PBE0-D3(BJ)//ωB97X-D3(BJ) gives the gas-phase ion-pair formation e⁻ + HfMeF2 → HfF2⁺ + CH3⁻ + e⁻ (remark: not checked against measurements) a reaction threshold energy from thermochemistry at 0 K of 10.76 eV.
ωB97M-V//ωB97X-D3(BJ) gives the gas-phase dissociative ionization e⁻ + SiMe2(OEt)2 → SiMe(OEt)2 + CH3⁺ + 2 e⁻ (remark: not checked against measurements) a reaction threshold energy from thermochemistry at 0 K of 13.89 eV.
PBE0-D3(BJ)//ωB97X-D3(BJ) gives the reaction SnH₂F(g) + e⁻ → SnHF⁻(g) + H(g) (remark: not checked against measurements) a reaction threshold energy from thermochemistry at 0 K of 0.33 eV.
ωB97M-V//ωB97X-D3(BJ) gives the gas-phase dissociative electron attachment e⁻ + NiCl2(SMe2) → NiCl(SMe2) + Cl⁻ (remark: not checked against measurements) a reaction threshold energy from thermochemistry at 0 K of -0.42 eV.
PBE0-D3(BJ)//ωB97X-D3(BJ) gives dissociative electron attachment to gas-phase Al(SH)₂ forming SH⁻ and Al(SH) (remark: not checked against measurements) a reaction threshold energy from thermochemistry at 0 K of 0.23 eV.
ωB97M-V//ωB97X-D3(BJ) predicts that the gas-phase electron-impact dissociative ionization e + SnO(OH)₂ → Sn(OH)₂⁺ + O + 2e (remark: not checked against measurements) has a reaction threshold energy from thermochemistry at 0 K of 11.77 eV.
B2GP-PLYP-D3(BJ)//ωB97X-D3(BJ) gives the gas-phase dissociative ionization e⁻ + C3F6 → C2F3⁺ + CF3 + 2 e⁻ (parent molecule: hexafluoropropene) (remark: this method's mean absolute error is over its lab check's limit; a ground state's spin is unsure) a reaction threshold energy from thermochemistry at 0 K of 14.56 eV.
CCSD(T)//ωB97X-D3(BJ) predicts that the electron-impact fragmentation of GaHI₂ gas into the cation GaHI⁺ and the atomic anion I⁻ (remark: not checked against measurements) has a reaction threshold energy from thermochemistry at 0 K of 7.23 eV.
CCSD(T)//ωB97X-D3(BJ) gives gas-phase Br⁺ formation via e⁻ + InBr → In + Br⁺ + 2e⁻ (remark: not checked against measurements) a reaction threshold energy from thermochemistry at 0 K of 15.49 eV.
r2SCAN-D4//ωB97X-D3(BJ) gives the neutral Cl-loss channel leading to rearranged Zn(O₂CH)⁻ in gas-phase DEA to ZnCl(O₂CH) (remark: not checked against measurements) a reaction threshold energy from thermochemistry at 0 K of 2.51 eV.
ωB97M-V//ωB97X-D3(BJ) predicts that Cl⁺ fragment ion production via e⁻ + SbF₂Cl → SbF₂ + Cl⁺ + 2e⁻ in the gas phase (remark: not checked against measurements) has a reaction threshold energy from thermochemistry at 0 K of 16.59 eV.
CCSD(T)//ωB97X-D3(BJ) predicts that the gas-phase dissociative ionization e⁻ + InCl2(OMe) → InCl(OMe) + Cl⁺ + 2 e⁻ (remark: not checked against measurements) has a reaction threshold energy from thermochemistry at 0 K of 16.63 eV.
PBE0-D3(BJ)//ωB97X-D3(BJ) gives the gas-phase dissociative ionization e⁻ + IrOF4 → IrF4 + O⁺ + 2 e⁻ (remark: not checked against measurements) a reaction threshold energy from thermochemistry at 0 K of 16.43 eV.
r2SCAN-D4//ωB97X-D3(BJ) predicts that the gas-phase ion-pair formation e⁻ + NbCl5(CO) → NbCl5⁻ + CO⁺ + e⁻ (remark: not checked against measurements) has a reaction threshold energy from thermochemistry at 0 K of 11.26 eV.
r2SCAN-D4//ωB97X-D3(BJ) gives the gas-phase ion-pair formation e⁻ + Si(NHtBu)2 → Si(NHtBu)⁻ + NHtBu⁺ (rearranged) + e⁻ (remark: not checked against measurements; a ground state's spin is unsure) a reaction threshold energy from thermochemistry at 0 K of 8.52 eV.
B2GP-PLYP-D3(BJ)//ωB97X-D3(BJ) gives the gas-phase dissociative ionization e⁻ + BF3(SMe2) → BF3 + Me2S⁺ + 2 e⁻ (remark: not checked against measurements) a reaction threshold energy from thermochemistry at 0 K of 8.90 eV.
B2GP-PLYP-D3(BJ)//ωB97X-D3(BJ) gives the gas-phase dissociative ionization e⁻ + FeCp(CO)2 → Fe(CO)2 + Cp⁺ + 2 e⁻ (remark: not checked against measurements; spin-contaminated) a reaction threshold energy from thermochemistry at 0 K of 12.18 eV.
ωB97M-V//ωB97X-D3(BJ) gives the gas-phase dissociative ionization e⁻ + Me2S2 → CH3SSCH2⁺ (rearranged) + H + 2 e⁻ (parent molecule: dimethyl disulfide) (remark: not checked against measurements) a reaction threshold energy from thermochemistry at 0 K of 10.80 eV.
r2SCAN-D4//ωB97X-D3(BJ) gives the formation of the CO⁺/RuH(CO)₂⁻ ion pair in electron collisions with free RuH(CO)₃ molecules (remark: not checked against measurements) a reaction threshold energy from thermochemistry at 0 K of 13.82 eV.
PBE0-D3(BJ)//ωB97X-D3(BJ) predicts that the O⁺ + Cl⁻ ion-pair channel in gas-phase electron–ClO collisions (remark: not checked against measurements) has a reaction threshold energy from thermochemistry at 0 K of 13.13 eV.
ωB97M-V//ωB97X-D3(BJ) gives the CoCl(AsH₃) + Cl⁻ channel of DEA to gaseous CoCl₂(AsH₃) (remark: not checked against measurements) a reaction threshold energy from thermochemistry at 0 K of -0.06 eV.
ωB97M-V//ωB97X-D3(BJ) predicts that the gas-phase dissociative ionization e⁻ + InPhCl2 → InPhCl⁺ + Cl + 2 e⁻ (remark: not checked against measurements) has a reaction threshold energy from thermochemistry at 0 K of 10.77 eV.
r2SCAN-D4//ωB97X-D3(BJ) predicts that the gas-phase dissociative electron attachment e⁻ + OiPr → Me2CO + H⁻ (parent molecule: isopropoxyl radical) (remark: not checked against measurements) has a reaction threshold energy from thermochemistry at 0 K of -0.10 eV.
ωB97M-V//ωB97X-D3(BJ) gives the gas-phase electron-impact dissociative ionization e + Os(OH)₄ → Os(OH)₃⁺ + OH + 2e (remark: not checked against measurements; a ground state's spin is unsure) a reaction threshold energy from thermochemistry at 0 K of 10.97 eV.